the aqueous cleavage of the Si-C bond of SiF3-CH3 (a cluster model of a low-k organosilicate) by HF, 4 further explicit waters, etchant at 1 mol/L, associative path
functional: LC-ωPBE-D3(BJ)/SMD//B3LYP-D4
remark: this method missed its lab check
free energy of the pre-reaction complex with respect to the isolated reactants at 25 °C: 32.6 kJ/mol
ΔG‡(TS1) vs. separated reactants (Si–F formation + H transfer, 25 °C): 44.7 kJ/mol
ΔG(separated reactants → intermediate adduct) at 25 °C: 25.6 kJ/mol
Gibbs energy of the second transition state relative to the separated reactants (Si-O forms, Si-C breaks and 2 H transfers, 25 °C): 142.6 kJ/mol
ΔG(separated reactants → product complex) at 25 °C: -74.8 kJ/mol

splitting of SiF$_{3}$–CH$_{3}$ (a cluster mimicking low-k organosilica) at the Si–C bond by HF$_{2}$⁻ under aqueous conditions, no further explicit waters, etchant at 1 mol/L, associative path
functional: DLPNO-CCSD(T)/CBS//B3LYP-D4 plus ωB97M-V/SMD solvation
remark: this method missed its lab check; with so few waters the separated reactants lie too high, so the etchant seems too reactive
free energy of the pre-reaction complex with respect to the isolated reactants at 25 °C: 27.9 kJ/mol
ΔG(separated reactants → intermediate adduct) at 25 °C: -12.0 kJ/mol
Gibbs energy of the second transition state relative to the separated reactants (Si-F forms, Si-C breaks and H transfer, 25 °C): 112.1 kJ/mol
ΔG(separated reactants → product complex) at 25 °C: -140.4 kJ/mol

Si-O bond breaking by H2O in the water-solvated Si(OH)$_{3}$-OSiH$_{3}$ cluster model of SiO$_{2}$, associative pathway in pure water, 3 extra explicit H2O
functional: r2SCAN-D4/SMD//B3LYP-D4
remark: this method missed its lab check
free energy of the pre-reaction complex with respect to the isolated reactants at 25 °C: 4.7 kJ/mol
ΔG(INT1, adduct) at 25 °C relative to separated reactants: 50.5 kJ/mol
G$_{rel}$ of intermediate 2 (adduct, 25 °C, reference: reactants at infinite separation): 71.5 kJ/mol
G$_{rel}$ of the 3rd intermediate (adduct, T = 25 °C, zero at isolated reactants): 68.8 kJ/mol
Gibbs free energy of the fourth transition state (Si-O bond cleavage) relative to the separated reactants at 25 °C: 72.7 kJ/mol
ΔG(separated reactants → product complex) at 25 °C: 18.9 kJ/mol

the aqueous cleavage of the B-N bond of B(OH)2-NHSiH3 (a cluster model of SiBN) by HF2⁻, 3 further explicit waters, etchant at 1 mol/L, associative path
functional: LC-ωPBE-D3(BJ)/SMD//B3LYP-D4
remark: this method missed its lab check
free energy of the pre-reaction complex with respect to the isolated reactants at 25 °C: 24.6 kJ/mol
ΔG‡(TS1) vs. separated reactants (B–F formation + H transfer, 25 °C): 73.9 kJ/mol
ΔG(INT1, adduct) at 25 °C relative to separated reactants: 43.5 kJ/mol
Gibbs free energy of TS2 (2 H transfers) relative to the separated reactants at 25 °C: 61.3 kJ/mol
G$_{rel}$ of intermediate 2 (adduct, 25 °C, reference: reactants at infinite separation): 4.7 kJ/mol
Gibbs energy ΔG of the B–N bond-breaking transition state TS3 at 25 °C referenced to infinitely separated reactants: 36.6 kJ/mol

aqueous cleavage of the Si-Si bond of SiF-Si at a corner of a ten-atom cage cut from silicon and capped with H, as on a (111) face (a cluster model of silicon) by HF, associative pathway, 3 additional explicit waters, etchant concentration 1 mol/L
functional: PBE0-D3(BJ)/SMD//B3LYP-D4
remark: this method missed its lab check
free energy of the pre-reaction complex with respect to the isolated reactants at 25 °C: 25.0 kJ/mol
Gibbs free energy of the first transition state (Si-F bond formation and 2 H transfers) relative to the separated reactants at 25 °C: 56.8 kJ/mol
ΔG(INT1, adduct) at 25 °C relative to separated reactants: 53.8 kJ/mol
relative free energy of the bond-cleaved second intermediate bearing a new group on its center (25 °C, sum of isolated reactants set to zero): 94.7 kJ/mol
G(TS3, H transfer) − G(isolated reactants) at 25 °C: 108.5 kJ/mol
ΔG(separated reactants → product complex) at 25 °C: -19.9 kJ/mol

splitting of Al(OH)$_{2}$(H$_{2}$O)-NHAl(OH)$_{2}$(H$_{2}$O) (model cluster for AlN) at its Al–N bond by the HF$_{2}$⁻ anion together with the NH$_{4}$⁺ cation in aqueous medium, 3 additional explicit water molecules, 1 M preassociated etchant, incoming ligand binds to the metal first
functional: ωB97M-V/SMD//B3LYP-D4
remark: this method missed its lab check; includes the metal's uptake of water; the metal may hold too few waters; forms with a further bridge, which can be much lower, were left out
free energy of the pre-reaction complex with respect to the isolated reactants at 25 °C: -3.6 kJ/mol
ΔG‡(TS1) vs. separated reactants (Al–F formation + H transfer, 25 °C): 17.8 kJ/mol
free energy of intermediate 1 (bond not yet cleaved, new ligand other than water bound to the metal) at 25 °C with respect to the separated reactants: -37.5 kJ/mol
relative free energy of TS2 at 25 °C (Al-F bond formation, separated reactants taken as zero): -11.2 kJ/mol
relative free energy of the bond-intact second intermediate bearing a new non-aqua ligand on the metal (25 °C, sum of isolated reactants set to zero): -64.9 kJ/mol
Gibbs energy ΔG of the Al–N bond-breaking transition state TS3 at 25 °C referenced to infinitely separated reactants: -23.2 kJ/mol

Si–N bond cleavage in SiF$_{3}$-N(SiH$_{3}$)$_{2}$ (silicon nitride cluster model) via acid hydrolysis with aqueous H$_{3}$O⁺, associative pathway, 3 additional explicit waters, etchant concentration 1 mol/L
functional: ωB97M-V/C-PCM//B3LYP-D4
remark: this method missed its lab check
free energy of the pre-reaction complex with respect to the isolated reactants at 25 °C: 45.9 kJ/mol
G(TS1) − G(separated reactants) for Si–O formation at 25 °C: 65.8 kJ/mol
ΔG(INT1, adduct) at 25 °C relative to separated reactants: 72.2 kJ/mol
G$_{rel}$ of intermediate 2 (adduct, 25 °C, reference: reactants at infinite separation): 83.6 kJ/mol
G(TS3, H transfer) − G(isolated reactants) at 25 °C: 87.1 kJ/mol
G$_{rel}$ of the 3rd intermediate (adduct, T = 25 °C, zero at isolated reactants): 45.5 kJ/mol

cleavage of the Si–O bond by aqueous OH⁻ in the Si(OH)$_{3}$-OSiH$_{3}$ cluster model of SiO$_{2}$, no further explicit waters, etchant at 1 mol/L, associative path
functional: DLPNO-CCSD(T)/CBS//B3LYP-D4 plus ωB97M-V/SMD solvation
remark: this method missed its lab check; with so few waters the separated reactants lie too high, so the etchant seems too reactive
free energy of the pre-reaction complex with respect to the isolated reactants at 25 °C: -52.7 kJ/mol
G(TS1) − G(separated reactants) for Si–O formation at 25 °C: 4.1 kJ/mol
ΔG(separated reactants → intermediate adduct) at 25 °C: -44.5 kJ/mol
ΔG‡(TS2) with respect to the separated reactants for Si–O bond scission at 25 °C: -20.2 kJ/mol
ΔG(separated reactants → product complex) at 25 °C: -46.8 kJ/mol

the aqueous cleavage of the Si-Si bond of Si(SiH3)(OH)2-SiH3 (a cluster model of silicon) by HF2⁻ with NH4⁺, 3 further explicit waters, etchant at 1 mol/L, its parts already together, associative path
functional: r2SCAN-D4/SMD//B3LYP-D4
remark: this method missed its lab check
free energy of the pre-reaction complex with respect to the isolated reactants at 25 °C: 5.2 kJ/mol
G(TS1) − G(separated reactants) for Si–F formation at 25 °C: 44.8 kJ/mol
ΔG(separated reactants → intermediate adduct) at 25 °C: 29.2 kJ/mol
G$_{rel}$(TS2) for Si-Si scission and H transfer (T = 25 °C, isolated reactants = 0): 53.0 kJ/mol
ΔG(separated reactants → product complex) at 25 °C: -107.2 kJ/mol

reaction Si(OH)F$_{2}$-SiH$_{3}$ + OH⁻ (Si-Si cleavage, aqueous, Si cluster model), associative pathway, 3 additional explicit waters, etchant concentration 1 mol/L
functional: DLPNO-CCSD(T)/CBS//B3LYP-D4 plus ωB97M-V/SMD solvation
remark: this method missed its lab check
free energy of the pre-reaction complex with respect to the isolated reactants at 25 °C: -34.3 kJ/mol
Gibbs free energy of the first transition state (Si-O bond formation and 2 H transfers) relative to the separated reactants at 25 °C: 25.8 kJ/mol
ΔG(separated reactants → intermediate adduct) at 25 °C: -48.1 kJ/mol
G$_{rel}$(TS2) for Si-Si scission and H transfer (T = 25 °C, isolated reactants = 0): 5.6 kJ/mol
ΔG(separated reactants → product complex) at 25 °C: -163.1 kJ/mol

cleavage of the silicon–chlorine bond by aqueous F⁻ on a halogen-etched silicon surface modeled as a Si(SiH$_{3}$)$_{3}$–Cl cluster, 1 further explicit water, etchant at 1 mol/L, associative path
functional: DLPNO-CCSD(T)/CBS//B3LYP-D4 plus ωB97M-V/SMD solvation
remark: this method missed its lab check; with so few waters the separated reactants lie too high, so the etchant seems too reactive
free energy of the pre-reaction complex with respect to the isolated reactants at 25 °C: 24.9 kJ/mol
ΔG(separated reactants → intermediate adduct) at 25 °C: -63.0 kJ/mol
ΔG(separated reactants → product complex) at 25 °C: -69.0 kJ/mol

Ga–As bond oxidation in GaCl$_{2}$(H$_{2}$O)-AsH$_{2}$ (GaAs cluster model) by aqueous H$_{2}$O$_{2}$, 3 more waters included explicitly, 1 mol dm⁻³ etchant, oxidation proceeds stepwise
functional: LC-ωPBE-D3(BJ)/SMD//B3LYP-D4
remark: this method missed its lab check; includes the metal's uptake of water; the metal may hold too few waters
free energy of the pre-reaction complex with respect to the isolated reactants at 25 °C: 8.9 kJ/mol
Gibbs energy of the first transition state relative to the separated reactants (As-O forms, O-O breaks and 3 H transfers, 25 °C): 120.0 kJ/mol
Gibbs energy of the intermediate relative to the separated reactants (with the bond whole and no new group other than water on the metal after the oxidant has split, 25 °C): -284.7 kJ/mol
ΔG(separated reactants → product complex) at 25 °C: -314.1 kJ/mol

the aqueous cleavage of the Si-O bond of SiF3-OSi(OH)3 (a cluster model of SiO2) by HF2⁻, 3 further explicit waters, etchant at 1 mol/L, associative path
functional: PBE0-D3(BJ)/SMD//B3LYP-D4
remark: this method missed its lab check
free energy of the pre-reaction complex with respect to the isolated reactants at 25 °C: 0.2 kJ/mol
ΔG‡(TS1) vs. separated reactants (Si–F formation + H transfer, 25 °C): 10.6 kJ/mol
ΔG(INT1, adduct) at 25 °C relative to separated reactants: -32.8 kJ/mol
free energy of the second transition state (Si–F bond formation and hydrogen transfer) with respect to the isolated reactants at 25 °C: 0.7 kJ/mol
G$_{rel}$ of intermediate 2 (adduct, 25 °C, reference: reactants at infinite separation): -19.2 kJ/mol
G$_{rel}$ of the 3rd intermediate (adduct, T = 25 °C, zero at isolated reactants): -33.6 kJ/mol

aqueous Si(OH)$_{3}$-GeH$_{3}$ + F⁻ reaction (Si–Ge cleavage, SiGe cluster model), associative pathway, 3 additional explicit waters, etchant concentration 1 mol/L
functional: ωB97M-V/SMD//B3LYP-D4
remark: this method missed its lab check
free energy of the pre-reaction complex with respect to the isolated reactants at 25 °C: 14.9 kJ/mol
G(TS1) − G(separated reactants) for Si–F formation at 25 °C: 33.0 kJ/mol
ΔG(INT1, adduct) at 25 °C relative to separated reactants: 25.9 kJ/mol
ΔG‡(TS2) with respect to the separated reactants for Si–Ge bond scission at 25 °C: 30.2 kJ/mol
relative free energy of the bond-cleaved second intermediate bearing a new group on its center (25 °C, sum of isolated reactants set to zero): -0.2 kJ/mol
G(TS3, H transfer) − G(isolated reactants) at 25 °C: 14.4 kJ/mol

Si-N hydrolysis reaction, assisted by H$_{2}$PO$_{4}$⁻, in aqueous etching of silicon nitride (modeled as a Si(NH$_{2}$)$_{3}$-NHSiH$_{3}$ cluster), associative pathway, 3 additional explicit waters, etchant concentration 1 mol/L
functional: ωB97M-V/C-PCM//B3LYP-D4
remark: this method missed its lab check
free energy of the pre-reaction complex with respect to the isolated reactants at 25 °C: 28.8 kJ/mol
G(TS1) − G(separated reactants) for Si–O formation at 25 °C: 55.9 kJ/mol
ΔG(INT1, adduct) at 25 °C relative to separated reactants: 28.9 kJ/mol
relative free energy of the second transition structure (H transfer) at 25 °C, with the sum of the isolated reactants set to zero: 24.9 kJ/mol
G$_{rel}$ of intermediate 2 (adduct, 25 °C, reference: reactants at infinite separation): -8.2 kJ/mol
G(TS3, H transfer) − G(isolated reactants) at 25 °C: 7.2 kJ/mol

cleavage of the Ti–O bond by aqueous OH⁻ in the Ti(OH)$_{3}$-OTi(OH)$_{3}$ cluster model of TiO$_{2}$, hydrolysis in 1 M etchant with 3 extra explicit solvent waters
functional: r2SCAN-D4/SMD//B3LYP-D4
remark: this method missed its lab check; includes the metal's uptake of water; the metal may hold too few waters; forms with a further bridge, which can be much lower, were left out
free energy of the pre-reaction complex with respect to the isolated reactants at 25 °C: -44.5 kJ/mol
relative Gibbs free energy of the Ti–O cleavage TS at 25 °C (separated reactants = 0): -7.9 kJ/mol
ΔG(separated reactants → product complex) at 25 °C: -25.4 kJ/mol

aqueous cleavage of the Sb-O bond of Sb(OH)2-OSb(OH)2 (a cluster model of the native oxide of a III-V compound of Sb) by HF with H3O⁺, reactants plus 3 explicit H2O, preformed etchant complex conc. 1 M, associative mechanism
functional: ωB97M-V/SMD//B3LYP-D4
remark: this method missed its lab check
free energy of the pre-reaction complex with respect to the isolated reactants at 25 °C: 10.0 kJ/mol
ΔG(INT1, adduct) at 25 °C relative to separated reactants: -19.1 kJ/mol
G$_{rel}$ of intermediate 2 (adduct, 25 °C, reference: reactants at infinite separation): -14.1 kJ/mol
ΔG(separated reactants → product complex) at 25 °C: -18.8 kJ/mol

cleavage of the Ga–As bond by HCl in water for the GaCl$_{2}$(H$_{2}$O)-AsH$_{2}$ cluster model of GaAs, 3 additional explicit water molecules, 1 M preassociated etchant, incoming ligand binds to the metal first
functional: r2SCAN-D4/SMD//B3LYP-D4
remark: this method missed its lab check; includes the metal's uptake of water; the metal may hold too few waters
free energy of the pre-reaction complex with respect to the isolated reactants at 25 °C: 4.2 kJ/mol
G(TS1) − G(separated reactants) for Ga–Cl formation at 25 °C: 43.6 kJ/mol
free energy of intermediate 1 (bond not yet cleaved, new ligand other than water bound to the metal) at 25 °C with respect to the separated reactants: -16.5 kJ/mol
relative free energy of the second transition structure (H transfer) at 25 °C, with the sum of the isolated reactants set to zero: 24.5 kJ/mol
relative free energy of the bond-intact second intermediate bearing a new non-aqua ligand on the metal (25 °C, sum of isolated reactants set to zero): 5.9 kJ/mol
ΔG(separated reactants → product complex) at 25 °C: -19.8 kJ/mol

aqueous Ge-H hydrolysis of the SiGe model cluster Ge(SiH$_{3}$)$_{2}$F-H by H2O, associative pathway in pure water, 3 extra explicit H2O
functional: r2SCAN-D4/SMD//B3LYP-D4
remark: this method missed its lab check
free energy of the pre-reaction complex with respect to the isolated reactants at 25 °C: 16.3 kJ/mol
ΔG(separated reactants → intermediate adduct) at 25 °C: 15.2 kJ/mol
Gibbs free energy of TS2 (Ge–H cleavage and 4 H transfers) relative to the separated reactants at 25 °C: 108.9 kJ/mol
ΔG(separated reactants → product complex) at 25 °C: -1.6 kJ/mol

F⁻-induced Si–N bond scission in Si(NH$_{2}$)(OH)$_{2}$-N(SiH$_{3}$)$_{2}$ (a cluster representing silicon nitride) in water, associative pathway, 3 additional explicit waters, etchant concentration 1 mol/L
functional: r2SCAN-D4/SMD//B3LYP-D4
remark: this method missed its lab check
free energy of the pre-reaction complex with respect to the isolated reactants at 25 °C: 6.4 kJ/mol
G(TS1) − G(separated reactants) for Si–F formation at 25 °C: 36.8 kJ/mol
ΔG(separated reactants → intermediate adduct) at 25 °C: 25.5 kJ/mol
ΔG‡(TS2) with respect to the separated reactants for Si–N bond scission at 25 °C: 66.8 kJ/mol
ΔG(separated reactants → product complex) at 25 °C: -21.6 kJ/mol

aqueous cleavage of the Sn-O bond of Sn(OH)3-OIn(OH)2(H2O) (a cluster model of an oxide of In, Ga, Zn or Sn, such as IGZO or ITO) by F⁻, 3 additional explicit water molecules, 1 M etchant, pathway in which the metal first binds the incoming group
functional: ωB97M-V/C-PCM//B3LYP-D4
remark: this method missed its lab check; includes the metal's uptake of water; the metal may hold too few waters; forms with a further bridge, which can be much lower, were left out
free energy of the pre-reaction complex with respect to the isolated reactants at 25 °C: -73.5 kJ/mol
G(TS1) − G(separated reactants) for Sn–F formation at 25 °C: -55.5 kJ/mol
G$_{rel}$ of the intermediate after coordination of a new non-water ligand to the metal and before bond cleavage (25 °C, reference: separated reactants): -123.0 kJ/mol
ΔG‡(TS2) with respect to the separated reactants for Sn–O bond scission at 25 °C: -76.6 kJ/mol
ΔG(separated reactants → product complex) at 25 °C: -78.4 kJ/mol

Si–N bond-breaking reaction between HF and Si(OH)3-NHSi(OH)3 (silicon nitride in the cluster approximation) under aqueous conditions, 3 additional explicit water molecules, 1 M etchant, associative mechanism
functional: ωB97M-V/C-PCM//B3LYP-D4
remark: this method missed its lab check
free energy of the pre-reaction complex with respect to the isolated reactants at 25 °C: 26.4 kJ/mol
G(TS1) − G(separated reactants) for Si–F formation at 25 °C: 43.2 kJ/mol
ΔG(separated reactants → intermediate adduct) at 25 °C: -20.8 kJ/mol
ΔG‡(TS2) with respect to the separated reactants for Si–N bond scission at 25 °C: -10.7 kJ/mol
ΔG(separated reactants → product complex) at 25 °C: -43.7 kJ/mol

aqueous cleavage of the Si-O bond of C6H18O3Si3 (SMILES C[Si]1(C)O[Si](C)(C)[O:2][Si:1](C)(C)O1, between its mapped atoms) by acid hydrolysis with H3O⁺, associative pathway, 3 additional explicit waters, etchant concentration 1 mol/L
functional: PBE0-D3(BJ)/SMD//B3LYP-D4
remark: this method missed its lab check; probably too high, as the hydronium must stay beside the bond
free energy of the pre-reaction complex with respect to the isolated reactants at 25 °C: 27.1 kJ/mol
ΔG‡(TS1) vs. separated reactants (Si–O formation + H transfer, 25 °C): 93.7 kJ/mol
ΔG(INT1, adduct) at 25 °C relative to separated reactants: 87.6 kJ/mol
G$_{rel}$ of intermediate 2 (adduct, 25 °C, reference: reactants at infinite separation): 85.9 kJ/mol
ΔG(TS2, Si–O cleavage + H transfer) vs. separated reactants at 25 °C: 89.2 kJ/mol
ΔG(separated reactants → product complex) at 25 °C: 38.5 kJ/mol

aqueous cleavage of the Si-O bond of C6H18O3Si3 (SMILES C[Si]1(C)O[Si](C)(C)[O:2][Si:1](C)(C)O1, between its mapped atoms) by OH⁻, associative pathway, 3 additional explicit waters, etchant concentration 1 mol/L
functional: LC-ωPBE-D3(BJ)/SMD//B3LYP-D4
remark: this method missed its lab check
free energy of the pre-reaction complex with respect to the isolated reactants at 25 °C: 44.1 kJ/mol
G(TS1) − G(separated reactants) for Si–O formation at 25 °C: 72.9 kJ/mol
ΔG(separated reactants → intermediate adduct) at 25 °C: 61.1 kJ/mol
ΔG‡(TS2) with respect to the separated reactants for Si–O bond scission at 25 °C: 71.1 kJ/mol
ΔG(separated reactants → product complex) at 25 °C: 5.1 kJ/mol